Calculated properties

Formula, Space group, System, Functional, Remark, Result
an isolated pair of neutral As and Te atoms, -, "lowest electronic state found, relative to the separate atoms", scalar-relativistic PBE0, not checked against measurements; the basis may hold a barely bound electron too tightly, interatomic potential energy U(r) at r = 0.4 Å 4873.0 eV
alpha-GeSe, Pnma, interstitial Cu, DD-RSH-CAM, a lower state may be missing; this method missed its lab check, highest stable charge state 1 e; lowest charge state that is stable -1 e
F substituting for one Al atom at a depth of 2.8 Å in Al-terminated RuAl(100), -, -, r2SCAN+rVV10 on rescaled rev-vdW-DF2 geometries, the same calculation in rev-vdW-DF2 missed its lab check on pure metals, formation energy of substitutional F on the Al site relative to HF(g) − 1/2 H₂(g) and Al(s) 5.79 eV; energy change on moving the impurity to this site from an equivalent site 5.8 Å below the surface -0.21 eV
gas-phase dissociative electron attachment e⁻ + nOctSH → CH3CH2CH2CH2CH2CH2CH2CHSH + H⁻, -, parent molecule: 1-octanethiol, r2SCAN-D4//ωB97X-D3(BJ), not checked against measurements, thermochemical threshold E_th(0 K) 3.04 eV
second transition state in the aqueous cleavage of the Si-H bond of SiH(SiH3)2-H (a cluster model of silicon) by HF2⁻, -, "2 further explicit waters, etchant at 1 mol/L, associative path; at this point: Si-H breaks and H transfer", B3LYP-D4/C-PCM, -, length of the Si–H bond to the leaving group 1.873 Å; imaginary frequency magnitude 372 1/cm
the gas-phase dissociation InCl2(NSi2H6) → InCl2 + NSi2H6, -, -, ωB97M-V//ωB97X-D3(BJ), not checked against measurements, BDE(0 K) 3.22 eV
amorphous InGaZnO₄ quenched at 3 K/ps, -, "O atom (neighbours In at 2.16 Å (which has 6 O), In at 2.18 Å (6 O), In at 2.19 Å (6 O); 3.76 Å from the defect) at an O vacancy (charge 0; the missing O was bonded to 2 Ga and 1 Zn; nearest metals Zn at 1.4 Å, Ga at 1.6 Å, Ga at 2.6 Å, Ga at 3.2 Å and Zn at 3.5 Å)", LAK on r2SCAN geometries, "such values missed their lab check; a learned potential made the glass; the sign means little, as η is near 1", oxygen-17 quadrupolar coupling C_Q 3.32 MHz; η_Q 0.94
reaction chain-C6* → CCCC* + C2* on Al-terminated γ-TiAl(110), -, chain-C6: a chain of bare carbon atoms, harmonic transition-state theory on optB88-vdW//rev-vdW-DF2, the same calculation in rev-vdW-DF2 missed its lab check on barriers, "log10 of the forward rate coefficient in s⁻¹ at 200 °C 3.1; log10 of the forward rate coefficient in s⁻¹ at 300 °C 4.9; log10 of the forward rate coefficient in s⁻¹ at 400 °C 6.2; log10 of the reverse rate coefficient in s⁻¹ per surface site at 300 °C, for unit coverages of the reacting species 8.3"
amorphous indium gallium oxide with an atomic In:Ga ratio of 1:1, -, "O atom (neighbours Ga at 1.82 Å (which has 4 O), Ga at 1.90 Å (4 O), In at 2.25 Å (5 O), In at 2.56 Å (7 O); 2.57 Å from the defect) at an O vacancy (charge +2; the missing O was bonded to 2 In and 1 Ga; nearest metals Ga at 2.5 Å, In at 2.5 Å, In at 2.6 Å, Ga at 2.7 Å and In at 3.4 Å)", LAK with a full core hole on r2SCAN geometries, such values missed their lab check; a learned potential made the glass, E_onset(with defect) − E_onset(without defect) for the same atom's O K-edge absorption -0.14 eV; centre-of-gravity shift of the O K-edge absorption spectrum with respect to the same atom in the defect-free cell -0.25 eV
arsenic selenide (As₂Se₃), "C2/m, No. 12", "molybdenum at the arsenic position, 4i Wyckoff site, 6 Se neighbours, mean distance 2.68 Å, chemical potentials set to the elemental phases", r2SCAN+rVV10 with HSE06 band edges, not checked against measurements, defect formation energy E^f for a mid-gap Fermi level -0.80 eV; favored charge state for the Fermi level at the gap center 0.00 e
dissociation of adsorbed Ta(NH₃)Br₄ to adsorbed TaBr₄ and NH₃ on N-terminated ε-TaN(101̄1), -, -, harmonic transition-state theory on rev-vdW-DF2, this method missed its lab check on barriers, "log10 of the forward rate coefficient in s⁻¹ at 200 °C 0.6; log10 of the forward rate coefficient in s⁻¹ at 300 °C 2.8; log10 of the forward rate coefficient in s⁻¹ at 400 °C 4.4; log10 of the reverse rate coefficient in s⁻¹ per surface site at 300 °C, for unit coverages of the reacting species -6.5"
bare Ru(0001), -, "methoxo(methyl)bis(methylcyclopentadienyl)hafnium adsorbed on a full inhibitor layer of pyridine (bound by pyridine → pyridine*; 2.5 per nm²), less one molecule per cell,, 1.57 nm² cell, gas at 10 Pa", transition-state theory on optB88-vdW//r2SCAN+rVV10, not checked against measurements; with estimated vibrations, "log10(equilibrium coverage) of the molecularly adsorbed species at 250 °C, as a fraction of sites and with reactions neglected -4.1"
gas-phase dissociation NHEt → C2H5 + NH, -, parent molecule: ethylaminyl radical, B2GP-PLYP-D3(BJ)//ωB97X-D3(BJ), not checked against measurements, BDE(0 K) 3.25 eV
bare (111)-oriented copper surface, -, "ordered monolayer of the sulfonic acid C6H6O3S (R-SO3H → RSO3* + ½ H2, R = phenyl), areal density 3.64 nm⁻², 1-molecule supercell", rev-vdW-DF2, -, "mean molecule–substrate bond count 2 per molecule; avg. bond length, adsorbate O to substrate Cu 2.01 Å"
HF adsorbed on AlN(0001) with NH₂ on 3/4 of the top Al atoms and NH₃ on the remaining 1/4, -, "adsorbed as the whole molecule, 1.00 per square nanometre", r2SCAN+rVV10, "the slab has an unscreened polarization field; at best metastable, as a reacted form is lower in r2SCAN+rVV10", "adsorbate charge state from Bader charge analysis (net charge, electron gain negative) -0.13 e; change in vacuum level on adsorption 0.78 eV"
β-Si3N4(0001) with 6.0 OH and 6.0 NH per nm², -, "ordered monolayer of the silanetriol C12H28O3Si (O-H* + R-Si(OH)3 → O-Si(OH)2R* + H2O, R = dodecyl), 2 molecules per nm², 1 per cell", rev-vdW-DF2, this kind of calculation missed its lab check; such tilts were far too large; the silanes aren't cross-linked, cant angle of the chains from the surface normal 69 °
gaseous TiCl4(CO), -, name: carbonyltetrachlorotitanium, ωB97X-D3(BJ), -, largest ∠Cl–Ti–Cl 116 °
the aqueous oxidation of the Si-Si bond of Si(SiH3)F2-SiH3 (a cluster model of silicon) by H2O2 with HCl, -, "3 further explicit waters, etchant at 1 mol/L, its parts already together, multistep oxidation", ωB97M-V/SMD//B3LYP-D4, this method missed its lab check, "electronic energy of the reactant complex relative to the isolated reactants -38.6 kJ/mol; electronic energy of TS1 (Si–O bond formation and H transfer) relative to the separated reactants -3.2 kJ/mol; electronic energy ΔE of the addition intermediate referenced to the free reactants -4.0 kJ/mol; electronic energy of the second transition state relative to the separated reactants (Si-O forms, Si-Si breaks, O-O breaks and H transfer) 26.5 kJ/mol; electronic energy of the post-reactive complex measured from the reactants at infinite separation -599.5 kJ/mol"
"Si0.5Ge0.5(100)-(2×1), with one H on each dimer atom", -, "C atom (in C2H5O; bonded to 2 H, O and C) of reacted MeCHO (turned into C2H5O (with H from the slab, on Si)), coverage 0.82 per nm²", r2SCAN+rVV10, one random arrangement of the alloy; other products may be lower, interatomic distance between bonded C and H atoms 1.10 Å; interatomic distance between bonded C and O atoms 1.43 Å; C-C bond distance 1.51 Å; height above the topmost non-hydrogen atom of the adsorbate-free surface 1.8 Å
"initially bare NiAl(110), after adsorbing 1.1 N per nm²", -, 0.92 nm² cell, RPBE//r2SCAN+rVV10, r2SCAN+rVV10 missed its lab check on level shifts, φ 4.52 eV; work function change upon surface modification -0.10 eV
tetragonal KNbO₃(001) thin film (space group P4mm) with silver (001) top and bottom electrodes shorted together, -, "17 cation planes thick, ending in NbO2, fcc Ag strained to fit the film, abrupt single-domain model, polarity named as it started, planes counted from the interface that the polarization points away from", r2SCAN+rVV10, not checked against measurements; the film lost most of its polarization as it relaxed, "polar cation–anion offset (out of plane, cation plane no. 1) 0.24 Å; polar cation–anion offset (out of plane, cation plane no. 2) 0.14 Å; polar cation–anion offset (out of plane, cation plane no. 3) 0.20 Å; polar cation–anion offset (out of plane, cation plane no. 4) 0.11 Å; polar cation–anion offset (out of plane, cation plane no. 5) 0.16 Å; polar cation–anion offset (out of plane, cation plane no. 6) 0.09 Å"
Si-Si bond cleavage in Si(SiH₃)₂(OH)-SiH₃ (a cluster model of silicon) by HF₂⁻ in aqueous solution, -, "no further explicit waters, etchant at 1 mol/L, associative path", ωB97M-V/SMD//B3LYP-D4, "this method missed its lab check; the change with temperature is unreliable; with so few waters the separated reactants lie too high, so the etchant seems too reactive", Gibbs free energy of activation ΔG‡ at 80 °C for the greatest climb from the reactants or any previously reached minimum 67.1 kJ/mol; log10 of the Eyring rate constant per bond (s⁻¹) at 80 °C and 1 M etchant 2.9
amorphous In-Ga-Zn-O (In:Ga:Zn = 2:2:1), -, "28 In atoms, quenched sample no. 3, free of defects", r2SCAN, not checked against measurements; a learned potential made the glass, mean initial-state In 1s BE shift of the 6 atoms with 5 O nearest neighbors (vs. the overall In mean) 0.18 eV; mean initial-state In 1s BE shift of the 21 atoms with 6 O nearest neighbors (vs. the overall In mean) -0.05 eV
SiCl3N(CH3)2 adsorbed on Ru/Si-terminated CsCl-type RuSi(110), -, -, optB88-vdW//rev-vdW-DF2, the same calculation in rev-vdW-DF2 missed its lab check on binding energies, harmonic Gibbs free energy of adsorption at 10 Pa and 200 °C 0.52 eV; harmonic Gibbs free energy of adsorption at 10 Pa and 300 °C 0.78 eV; harmonic Gibbs free energy of adsorption at 10 Pa and 400 °C 1.05 eV
Y-Zn-Sn compound YZnSn, "P6₃/mmc, No. 194", structure optimized with r2SCAN, r2SCAN, -, "ρ₀λ product along a (constant mean free path approximation) 46.9 ×10⁻¹⁶ Ω m²; c-axis ρ₀λ figure of merit in the constant-mean-free-path approximation 87.9 ×10⁻¹⁶ Ω m²; resistivity times electron mean free path (same λ for all states, from the directional mean of the conductivity) 55.6 ×10⁻¹⁶ Ω m²"
α-quartz SiO2(10-10) with 7.6 vicinal silanols per nm², -, "etch step (*O)3Si(OH) + HCl(g) → (*O)3SiCl + H2O(g) (HCl replacing OH), 1.31 nm² surface cell", r2SCAN+rVV10, -, Si-Cl distance at the transition state (a bond that the reaction forms) 2.21 Å; O-H distance at the transition state (a bond that the reaction forms) 0.98 Å; chlorine–hydrogen separation in the transition state for the bond that breaks 2.14 Å; silicon–oxygen separation in the transition state for the bond that breaks 2.11 Å
gallium(III) oxide (Ga₂O₃), "C2/m, No. 12", "β-Ga2O3 type, a > c > b, monoclinic angle 104°, [100] tension, other stress components relaxed", PBEsol, -, true stress at 10.4% tensile strain 11.4 GPa; true stress at 11.2% tensile strain 11.2 GPa; true stress at 12.5% tensile strain 10.1 GPa
SiFI₃ on the silicon-terminated (021) surface of C49-phase TiSi₂ (lattice parameters a < c < b), -, -, detailed balance with unit sticking on rev-vdW-DF2, "this method missed its lab check on binding energies; some starts fell apart, so it may be short-lived", lg(k_des/s⁻¹) at T = 200 °C 11.9; lg(k_des/s⁻¹) at T = 300 °C 12.8; lg(k_des/s⁻¹) at T = 400 °C 13.3
ionizing collision of an electron with a free SiH₂Cl₂ molecule producing SiH₂Cl + Cl⁺ + 2e, -, -, r2SCAN-D4//ωB97X-D3(BJ), not checked against measurements, thermochemical threshold E_th(0 K) 17.63 eV
ferroelectric orthorhombic hafnia, -, "carbon at the oxygen position, charge +1, spin 1/2, on the O site with 4 Hf at a mean 2.18 Å, about C1 symmetry, nucleus: Hf with 7 O at 2.04 to 2.25 Å, 4.52 Å from the atom with the most spin", HSE06, the electron may be partly the host's own; the isotropic part lacks core polarization, isotropic component of the ¹⁷⁷Hf hyperfine tensor 12.6 MHz; ¹⁷⁷Hf dipolar HFC A_dip (A∥ = A_iso + 2A_dip) 1.02 MHz
gaseous W2Cl10 in the saturated vapor over solid W2Cl10, -, "molecular crystal, space group P-1, 1 formula unit per primitive cell, hypothetical packing copied from the Mo analogue", r2SCAN-D4//rev-vdW-DF2, the same calculation in rev-vdW-DF2 missed its lab check on differences between like compounds; melting and decomposition are ignored; the crystal's vibrations may need more k-points; the crystal's electronic state is unsure, gas-phase mole fraction at the 1 Torr saturation temperature 0.0033
wurtzite gallium(III) nitride, "P6₃mc, No. 186", "missing gallium atom, charge -2, spin 1/2, about Cs symmetry, nucleus: Ga with 4 N at 1.94 to 1.96 Å, 4.74 Å from the atom with the most spin, mean of 2 alike", PBEsol on HSE06 geometries, the isotropic part lacks core polarization, A_iso(⁶⁹Ga) 4.21 MHz; ⁶⁹Ga anisotropic hyperfine parameter b (A∥ = a + 2b) 1.88 MHz